Calculated properties

Within r2SCAN+rVV10, CrSI in P42/mmc is found to have a DOS effective mass of electrons mde of 0.49 m₀, a m*e along the lightest axis of 0.11 m₀, a maximum directional electron effective mass of 2.00 m₀, an energy of the next band above the CBM at the same k-point, relative to the CBM of 0.26 eV, a density of states effective mass of holes mdh of 1.45 m₀ and a minimum eigenvalue of the hole effective-mass tensor of 0.48 m₀.